First-principles data

compound, space group, method, ΔEf [eV atom⁻¹]
Ca₄As₆O₁₉, I23, r²SCAN, -1.97
La₂PdSiO₆, Pmma, r²SCAN, -2.82
In₂GeSe₅, Pnma, r2SCAN+rVV10, -0.41
Sc₄ZrN₂, P6₃/mmc, r²SCAN, -1.24
LiCd₂AuS₄, Cmmm, r²SCAN, -0.60
LaBi₃O₆, I4̄2m, r2SCAN+rVV10, -1.97
GeTa₂O₇, C2, r2SCAN+rVV10, -2.71
Ba₂Mg₃O₅, Pmmn, r2SCAN+rVV10, -2.91